DFT results

monoclinic KLaNiWO₆ (P2₁/m); HSE06; net magnetization 0.00 μB/atom
rhombohedral W₂O₃(BO₃)₂ (R32); r2SCAN+D4; net magnetization 0.00 μB/atom
tetragonal Nb₃N₂ (I4/mmm); r²SCAN; net magnetization 0.00 μB/atom
tetragonal ordered Hf₀.₅Ti₀.₅Pd (I4/mmm); r²SCAN; net magnetization 0.00 μB/atom
monoclinic Ba₃Ca₄Ge₁₃ (P2₁/m); r²SCAN; net magnetization 0.00 μB/atom
VWO5 (P4/n); r2SCAN+U+rVV10; net magnetization 0.00 μB/atom
trigonal Li₅GeS₂ (P3̄m1); r2SCANh; net magnetization 0.00 μB/atom
rhombohedral ScInSe₃ (R3c); r²SCAN; net magnetization 0.00 μB/atom